Calculated properties

We ran r2SCANh on VCa4O5 [R-3m, no. 166] and found that its enthalpy of formation is -3.06 eV/atom.
When Cs2NaInCl6 [Fm-3m] is calculated with HSEsol, the magnetic moment per atom is 0.00 μ_B/atom.
When Ni2HfZrS6 [P-3m1] is calculated with r2SCAN+rVV10, the calculated VBM–CBM gap is 0.00 eV.
When FeMn3Cu4Lu8O20 [Pm, no. 6] is calculated with r2SCAN+U, the largest atom-resolved magnetic moment is 3.86 μB, the saturation magnetisation μ_0M_s is 0.00 T and the E(lowest non-FM order) − E(FM) is -84 meV per magnetic atom.
We ran r2SCAN on Be3ZnP2N6 [P1, no. 1] and found that its calculated Eg^dir is 5.56 eV.
When TaCrScO7 [P1, no. 1] is calculated with r2SCAN+rVV10, the enthalpy of formation is -2.78 eV/atom.
We ran r2SCAN+rVV10 on magnesium tetraborate (MgB4O7) [Ama2, no. 40] and found that its cell volume per atom is 7.6 Å^3/atom.
When Pt3CTe [P21/c] is calculated with r2SCAN+rVV10, the theoretical density is 13.43 g/cc, the ΔE vs. competing phases is 96 meV atom⁻¹, the cohesive energy Ec is 5.77 eV/atom and the DOS at the Fermi level is 0.65 per eV per atom.
When RuAgS3 [P21, no. 4] (no spin) is calculated with r2SCAN+rVV10, the cell volume per atom is 16.7 Å^3/atom.
When AgSbTe3 [C2/m] is calculated with r2SCAN+rVV10, the theoretical density is 7.07 g/cc, the ΔE vs. competing phases is 41 meV atom⁻¹, the cohesive energy Ec is 2.74 eV/atom and the DOS at the Fermi level is 0.06 per eV per atom.
When the (100) surface plane of Pt8ReO32PS6 [P-4, no. 81] is calculated with r2SCAN, the surface energy is 0.44 J/m².
We ran optB86b-vdW on C3O6 [P41212] and found that its theoretical density is 1.97 g/cc and its ΔE vs. competing phases is 231 meV atom⁻¹. Experimentally, C3O6 (dry ice, Pa-3) has a density of 1560 kg/m³, or 1.56 g/cm³.
We ran r2SCAN+U on WTaO4 [Pmn21, no. 31] and found that its theoretical density is 9.91 g/cc and its DOS at the Fermi level is 0.121 per eV per atom.
We ran a photovoltaic cell's simulation (drift-diffusion, with HSE06's gap and AMSET on r2SCAN's bands) on 2H-zinc(II) selenide (light: 520, lifetime: 1, gap: HSE06, bands: semilocal) and found that its optical-to-electrical conversion efficiency under 520 nm laser irradiation is 61.2 %, its Voc under 520 nm laser irradiation is 1.82 V, its short-circuit current per unit incident power under 520 nm laser illumination is 403 mA/W and its FF under 520 nm laser irradiation is 84 %.
We ran r2SCAN on the (131) surface plane of Ni2FeV3Si3 [Amm2, no. 38] and found that its surface energy is 2.23 J/m².
When NiY2CaO5 [Pnma, no. 62] is calculated with r2SCAN+U, the cell volume per atom is 13.3 Å^3/atom.